Computed values

[r2SCAN+rVV10] pristine Ru(0001), N atom (in C2H6N; bonded to 2 C, and to 2 Ru of the surface) of the adsorbed product of the step SiMe3* → SiMe2* + Me* (earlier: SiMe3(NMe2) dissociates at its bond to NMe2), adsorbed at an areal density of 0.99/nm² (remark: the product may have lower forms): bond length N-C = 1.46 Å, shortest bond length N-Ru (to the surface) = 2.12 Å, longest bond length N-Ru (to the surface) = 2.17 Å, height above the adsorbate-free surface's top heavy atom = 1.8 Å
[r2SCAN+rVV10] pristine W(110), N atom (in C8H23N4Ti; bonded to 2 C and Ti) of reacted Ti(NMe2)4 (split into C8H23N4Ti (on W) and H (on W)), adsorbed at an areal density of 0.88/nm² (remark: other products may be lower): bond length N-C = 1.45 Å, bond length N-Ti = 1.95 Å, height above the adsorbate-free surface's top heavy atom = 4.6 Å
[r2SCAN+rVV10] clean (100)-oriented TiN surface, N atom (bonded to C and N, and to Ti of the surface) of intact adsorbed 1,2,4-triazole, adsorbed at an areal density of 0.86/nm²: bond length N-C = 1.33 Å, bond length N-N = 1.35 Å, bond length N-Ti (to the surface) = 2.24 Å, height above the adsorbate-free surface's top heavy atom = 2.2 Å
[r2SCAN+rVV10] (0001)-oriented α-Al₂O₃ with its surface hydroxylated to 15.3 bridging OH per nm², N atom (in C9H17N2Zr; bonded to 2 C and Zr; one of 2 alike) of the adsorbed product of the step O-H* + ZrCp(NMe2)3 → O-Zr(C5H5)(NMe2)2* + HNMe2, adsorbed at an areal density of 0.73/nm² (remark: the product may have lower forms): bond length N-C = 1.44 Å, bond length N-Zr = 2.18 Å, height above the adsorbate-free surface's top heavy atom = 2.5 Å
[r2SCAN+rVV10] hydroxylated monoclinic HfO2(-111), with 2.3 terminal OH and 2.3 bridging OH per nm², N atom (bonded to 2 C and Zr, and to Hf of the surface) of intact adsorbed ZrCp(NMe2)3, coverage 0.76 per nm²: bond length N-C = 1.48 Å, bond length N-Zr = 2.27 Å, bond length N-Hf (to the surface) = 2.41 Å, height above the adsorbate-free surface's top heavy atom = 0.9 Å
[r2SCAN+rVV10] amorphous SiO₂ with a surface OH density of 4.1 nm⁻², N atom (in a molecule with no bond to the surface; bonded to 2 C and Si; accepting an H bond from O) of intact adsorbed SiMe3(NEt2), adsorbed at an areal density of 0.69/nm² (remark: one small patch, and a learned potential made the glass; the surface is metastable, as it has a lower form; at best metastable, as a reacted form is lower): bond length N-C = 1.48 Å, bond length N-Si = 1.79 Å, hydrogen-bond length from H to its acceptor (accepted from O) = 1.59 Å, height above the adsorbate-free surface's top heavy atom = 1.4 Å
[r2SCAN+rVV10] (0001)-oriented β-Si₃N₄ with surface concentrations of 6.0 × 10¹⁴ NH₂/cm² and 6.0 × 10¹⁴ NH/cm², N atom (in C6H16HfN2; bonded to 2 C and Hf; one of 2 alike) of the adsorbed product of the step N-H* + N-Hf(NEtMe)3* → (N)2Hf(NEtMe)2* + HNEtMe (earlier: Hf(NEtMe)4 binds at N-H and loses NEtMe as HNEtMe), adsorbed at an areal density of 0.67/nm² (remark: the product may have lower forms): bond length N-C = 1.45 Å, bond length N-Hf = 2.05 Å, height above the adsorbate-free surface's top heavy atom = 2.3 Å
[r2SCAN+rVV10] gaseous (di-sec-butylamino)silane (SiH3(NsBu2)), N atom (bonded to 2 C and Si), free molecule: bond length N-C = 1.47 Å, bond length N-Si = 1.72 Å
[r2SCAN+rVV10] 4H-SiC(0001) surface functionalized with one OH at each top-layer Si site, N atom (in C8H25HfN4; bonded to 2 C and Hf; accepting an H bond from O; one of 2 alike) of reacted Hf(NMe2)4 (turned into C8H25HfN4 (with H from the slab, on O)), adsorbed at an areal density of 1.02/nm² (remark: an idealized termination; other products may be lower): bond length N-C = 1.46 Å, bond length N-Hf = 2.08 Å, hydrogen-bond length from H to its acceptor (accepted from O) = 1.93 Å, height above the adsorbate-free surface's top heavy atom = 2.4 Å
[r2SCAN+rVV10] pristine Ir(111), N atom (bonded to 2 C and Zr, and to Ir of the surface; one of 2 alike) of intact adsorbed Zr(NMe2)4, adsorbed at an areal density of 0.98/nm²: bond length N-C = 1.47 Å, bond length N-Zr = 2.38 Å, bond length N-Ir (to the surface) = 2.12 Å, height above the adsorbate-free surface's top heavy atom = 2.3 Å
[r2SCAN+rVV10] pristine (001) facet of C54-type TiSi₂, N atom (in C12H29N3Ta; bonded to C and Ta) of reacted Ta(NtBu)(NEt2)3 (split into C12H29N3Ta (on Si and Ti) and C4H10N (on Si and Ti)), adsorbed at an areal density of 0.64/nm² (remark: the thin slab distorts; the surface is metastable, as it has a lower form; other products may be lower): bond length N-C = 1.43 Å, bond length N-Ta = 1.80 Å, height above the adsorbate-free surface's top heavy atom = 3.2 Å
[r2SCAN+rVV10] bare CoSi2(111), ending in a Si-Co-Si trilayer, N atom (bonded to 2 C and Hf) of intact adsorbed Hf(NMe2)4, coverage 0.91 per nm²: bond length N-C = 1.45 Å, bond length N-Hf = 2.08 Å, height above the adsorbate-free surface's top heavy atom = 3.9 Å